Simulation summary

Compound; System; Functional; Remark; E_rel (q = +1, from the q = 0 geometry) [eV]; HR factor, q = +1, starting at the q = 0 geometry; 1D effective phonon energy ħΩ, charge +1, +1/0 CCD [meV]; 1D effective phonon energy ħΩ, charge 0, +1/0 CCD [meV]
m-HfO2; H_i, spin-polarized, total moment 0 μB at charge state +1 and 1 μB at charge state 0, not the lowest-energy structure but a metastable one at charge state 0; r²SCAN; "one charge is never the lowest (negative U); one charge would lose its carrier to a band; such values missed their lab check"; 0.78; 18; 33; 22